DFT results

Within r²SCAN+SOC, monoclinic Ag2CO3 (remark: The undoped crystal's own electrons and holes change the coefficient by 10 μV/K or more up to 10¹⁸ per cm³ at 600 K and up to 10¹⁹ at 900 K, and the second set's often at heavier doping and lower temperature too. Those values hang on the gap, and on giving electrons and holes the same relaxation time. r2SCAN usually makes a gap too narrow. HSE06 gives these bands a gap of 1.87 eV) is found to have a undoped conductivity over relaxation time (600 K) of 0.0035 ×10¹⁸ per Ω m s and a undoped conductivity over relaxation time (900 K) of 0.085 ×10¹⁸ per Ω m s.
Within r²SCAN+SOC, orthorhombic MgHg2S3 (Imm2) (remark: The undoped crystal's own electrons and holes change the coefficient by 10 μV/K or more up to 10¹⁸ per cm³ at 900 K, and the second set's often at heavier doping and lower temperature too. Those values hang on the gap, and on giving electrons and holes the same relaxation time. r2SCAN usually makes a gap too narrow. HSE06 gives these bands a gap of 1.53 eV) is found to have a undoped conductivity over relaxation time (600 K) of 0.00045 ×10¹⁸ per Ω m s and a undoped conductivity over relaxation time (900 K) of 0.019 ×10¹⁸ per Ω m s.
SiP (R-3m) was studied in HSE06+SOC, where its undoped conductivity over relaxation time (a, 600 K) equals 0.00020 ×10¹⁸ per Ω m s, its undoped conductivity over relaxation time (a, 900 K) equals 0.014 ×10¹⁸ per Ω m s, its undoped conductivity over relaxation time (c, 600 K) equals 0.00044 ×10¹⁸ per Ω m s and its undoped conductivity over relaxation time (c, 900 K) equals 0.026 ×10¹⁸ per Ω m s.
Within r²SCAN+SOC, rhombohedral ZrS2 (R-3m) (remark: The undoped crystal's own electrons and holes change the coefficient by 10 μV/K or more up to 10¹⁸ per cm³ at 900 K, and the second set's often at heavier doping and lower temperature too. Those values hang on the gap, and on giving electrons and holes the same relaxation time. r2SCAN usually makes a gap too narrow. HSE06 gives these bands a gap of 1.62 eV) is found to have a undoped conductivity over relaxation time (a, 600 K) of 0.00023 ×10¹⁸ per Ω m s, a undoped conductivity over relaxation time (a, 900 K) of 0.017 ×10¹⁸ per Ω m s, a undoped conductivity over relaxation time (c, 600 K) of 0.00027 ×10¹⁸ per Ω m s and a undoped conductivity over relaxation time (c, 900 K) of 0.016 ×10¹⁸ per Ω m s.
tetragonal AgAl5Te8 (P-42m) was studied in r²SCAN+SOC (remark: The undoped crystal's own electrons and holes change the coefficient by 10 μV/K or more up to 10¹⁸ per cm³ at 900 K, and the second set's often at heavier doping and lower temperature too. Those values hang on the gap, and on giving electrons and holes the same relaxation time. r2SCAN usually makes a gap too narrow. HSE06 gives these bands a gap of 1.63 eV), where its undoped conductivity over relaxation time (900 K) equals 0.0058 ×10¹⁸ per Ω m s.
rhombohedral CdGa4As4S (R3m) was studied in HSE06+SOC, where its undoped conductivity over relaxation time (a, 600 K) equals 3.2e-05 ×10¹⁸ per Ω m s, its undoped conductivity over relaxation time (a, 900 K) equals 0.0026 ×10¹⁸ per Ω m s, its undoped conductivity over relaxation time (c, 600 K) equals 2.4e-05 ×10¹⁸ per Ω m s and its undoped conductivity over relaxation time (c, 900 K) equals 0.0019 ×10¹⁸ per Ω m s.
monoclinic Zn2Sn2As3P (C2) was studied in r²SCAN+SOC (remark: The undoped crystal's own electrons and holes change the coefficient by 10 μV/K or more up to 10¹⁸ per cm³ at 600 K and up to 10¹⁹ at 900 K, and the second set's often at heavier doping and lower temperature too. Those values hang on the gap, and on giving electrons and holes the same relaxation time. r2SCAN usually makes a gap too narrow. HSE06 gives these bands a gap of 0.95 eV), where its undoped conductivity over relaxation time (best conducting, 300 K) equals 3.7e-05 ×10¹⁸ per Ω m s, its undoped conductivity over relaxation time (best conducting, 600 K) equals 0.018 ×10¹⁸ per Ω m s, its undoped conductivity over relaxation time (best conducting, 900 K) equals 0.18 ×10¹⁸ per Ω m s, its undoped conductivity over relaxation time (second, 300 K) equals 3.3e-05 ×10¹⁸ per Ω m s, its undoped conductivity over relaxation time (second, 600 K) equals 0.017 ×10¹⁸ per Ω m s and its undoped conductivity over relaxation time (second, 900 K) equals 0.17 ×10¹⁸ per Ω m s.
Within r²SCAN+SOC, tetragonal Ba8Bi4H2O (I4/mmm) (remark: The undoped crystal's own electrons and holes change the coefficient by 10 μV/K or more up to 10¹⁸ per cm³ at 600 K and up to 10¹⁹ at 900 K, and the second set's often at heavier doping and lower temperature too. Those values hang on the gap, and on giving electrons and holes the same relaxation time. r2SCAN usually makes a gap too narrow. HSE06 gives these bands a gap of 0.47 eV) is found to have a undoped conductivity over relaxation time (a, 300 K) of 0.0016 ×10¹⁸ per Ω m s, a undoped conductivity over relaxation time (a, 600 K) of 0.13 ×10¹⁸ per Ω m s and a undoped conductivity over relaxation time (a, 900 K) of 0.77 ×10¹⁸ per Ω m s.
cubic BaSi2 (P4_332) was studied in HSE06+SOC, where its undoped conductivity over relaxation time (300 K) equals 0.0053 ×10¹⁸ per Ω m s, its undoped conductivity over relaxation time (600 K) equals 0.48 ×10¹⁸ per Ω m s and its undoped conductivity over relaxation time (900 K) equals 2.6 ×10¹⁸ per Ω m s.
orthorhombic BaAl2Si2 (Pnma) was studied in HSE06+SOC, where its undoped conductivity over relaxation time (a, 300 K) equals 11 ×10¹⁸ per Ω m s, its undoped conductivity over relaxation time (a, 600 K) equals 13 ×10¹⁸ per Ω m s, its undoped conductivity over relaxation time (a, 900 K) equals 15 ×10¹⁸ per Ω m s, its undoped conductivity over relaxation time (b, 300 K) equals 23 ×10¹⁸ per Ω m s, its undoped conductivity over relaxation time (b, 600 K) equals 29 ×10¹⁸ per Ω m s and its undoped conductivity over relaxation time (b, 900 K) equals 36 ×10¹⁸ per Ω m s.
Within HSE06+SOC, rhombohedral ScInS2 (R3m) is found to have a undoped conductivity over relaxation time (600 K) of 0.0016 ×10¹⁸ per Ω m s and a undoped conductivity over relaxation time (900 K) of 0.051 ×10¹⁸ per Ω m s.
tetragonal DySe2 (P4/nmm) was studied in r²SCAN+SOC (remark: The undoped crystal's own electrons and holes change the coefficient by 10 μV/K or more up to 10²⁰ per cm³ at 300 K, up to 10²¹ at 600 K and up to 10²¹ at 900 K, and the second set's often at heavier doping and lower temperature too. Those values hang on the overlap, and on giving electrons and holes the same relaxation time. r2SCAN can close a real gap), where its undoped conductivity over relaxation time (300 K) equals 590 ×10¹⁸ per Ω m s, its undoped conductivity over relaxation time (600 K) equals 590 ×10¹⁸ per Ω m s and its undoped conductivity over relaxation time (900 K) equals 590 ×10¹⁸ per Ω m s.
monoclinic RhSi (P2_1/c) was studied in HSE06+SOC, where its undoped conductivity over relaxation time (300 K) equals 25 ×10¹⁸ per Ω m s, its undoped conductivity over relaxation time (600 K) equals 27 ×10¹⁸ per Ω m s and its undoped conductivity over relaxation time (900 K) equals 31 ×10¹⁸ per Ω m s.
Within r²SCAN+SOC, Zr3Pd4Bi4 (I-42m) (remark: The undoped crystal's own electrons and holes change the coefficient by 10 μV/K or more up to 10¹⁹ per cm³ at 600 K and up to 10²⁰ at 900 K, and the second set's often at heavier doping and lower temperature too. Those values, of which some even have their sign reversed, hang on the gap, and on giving electrons and holes the same relaxation time. HSE06 gives these bands a gap of 0.54 eV) is found to have a undoped conductivity over relaxation time (a, 300 K) of 0.00058 ×10¹⁸ per Ω m s, a undoped conductivity over relaxation time (a, 600 K) of 0.10 ×10¹⁸ per Ω m s, a undoped conductivity over relaxation time (a, 900 K) of 0.73 ×10¹⁸ per Ω m s, a undoped conductivity over relaxation time (c, 300 K) of 0.00014 ×10¹⁸ per Ω m s, a undoped conductivity over relaxation time (c, 600 K) of 0.040 ×10¹⁸ per Ω m s and a undoped conductivity over relaxation time (c, 900 K) of 0.46 ×10¹⁸ per Ω m s.
trigonal ZnO (P3m1) was studied in r²SCAN+SOC (remark: The undoped crystal's own electrons and holes change the coefficient by 10 μV/K or more up to 10¹⁸ per cm³ at 900 K, and the second set's often at heavier doping and lower temperature too. Those values hang on the gap, and on giving electrons and holes the same relaxation time. r2SCAN usually makes a gap too narrow. HSE06 gives these bands a gap of 2.44 eV), where its undoped conductivity over relaxation time (900 K) equals 0.0079 ×10¹⁸ per Ω m s.
Within HSE06+SOC, TeSe2 (R-3m) is found to have a undoped conductivity over relaxation time (a, 300 K) of 0.017 ×10¹⁸ per Ω m s, a undoped conductivity over relaxation time (a, 600 K) of 0.57 ×10¹⁸ per Ω m s, a undoped conductivity over relaxation time (a, 900 K) of 2.3 ×10¹⁸ per Ω m s, a undoped conductivity over relaxation time (c, 300 K) of 0.013 ×10¹⁸ per Ω m s, a undoped conductivity over relaxation time (c, 600 K) of 0.33 ×10¹⁸ per Ω m s and a undoped conductivity over relaxation time (c, 900 K) of 1.1 ×10¹⁸ per Ω m s.